compound & method & remark & result \\
\hline
Fd-3m Si(111) on Pnma YF3(101) & r2SCAN+rVV10 & - & interfacial work of separation 0.69 J m-2; interface dipole Δ 1.45 eV \\
Mo$_2$C(101) (ζ-Fe2N type) with an Ag(001) overlayer & r2SCAN+rVV10 & - & interfacial work of separation 2.39 J m-2; adhesion energy W$_{ad}$ (capped at twice the metal's surface energy) 2.39 J m-2; Young's contact angle 32 ° \\
Fm$\bar{3}$m MgS(100) grown on R$\bar{3}$ Ba$_2$BiSbO$_6$(01$\bar{1}$2) & r2SCAN+rVV10 & - & interfacial work of separation 0.94 J m-2; interface dipole Δ 0.59 eV \\
Pmc2$_1$ ScAlN$_2$(010) [wurtzite (10-10)] grown on Ia$\bar{3}$ In$_2$O$_3$(100) & r2SCAN+rVV10 & - & interfacial work of separation 1.92 J m-2; interface dipole Δ -2.50 eV \\
I4$_1$md NbAs(001) grown on I4/m Ti$_4$O$_5$(001) & r2SCAN+rVV10 & the work of separation and contact potential missed their lab checks & interfacial work of separation 1.48 J m-2 \\
P6$_3$/mmc AuSn(0001) grown on Fm$\bar{3}$m LaN(100) & r2SCAN+rVV10 & this method failed a lab check: work of separation & interfacial work of separation 1.49 J m-2 \\
P6$_3$/mmc V$_2$AlC(0001) grown on P4/nmm AgLaOS(001) & r2SCAN+rVV10 & this method failed a lab check: work of separation & interfacial work of separation 1.93 J m-2 \\
I4$_1$/amd BaCu$_2$O$_2$(001) grown on R$\bar{3}$m NaInSe$_2$(10$\bar{1}$4) & r2SCAN+rVV10 & - & interfacial work of separation 0.87 J m-2; interface dipole Δ -0.94 eV \\
P2$_1$2$_1$2 Pd$_7$Se$_4$(100) grown on I4/mcm Ba$_3$SiO$_5$(001) & r2SCAN+rVV10 & this method failed a lab check: work of separation & interfacial work of separation 0.94 J m-2 \\
P63/mmc Zr(0001) on P3121 GaPO4(0001) & r2SCAN+rVV10 & this method failed a lab check: work of separation & interfacial work of separation 2.72 J m-2 \\
Si$_3$N$_4$(10$\bar{1}$0) (α-silicon nitride structure) with an Ag(111) overlayer & r2SCAN+rVV10 & this method failed its lab check & interfacial work of separation 1.20 J m-2; adhesion energy W$_{ad}$ (capped at twice the metal's surface energy) 1.20 J m-2; Young's contact angle 92 ° \\
Pnma ZrPtGe(100) grown on Fm$\bar{3}$m RbI(110) & r2SCAN+rVV10 & this method failed a lab check: work of separation & interfacial work of separation 0.45 J m-2 \\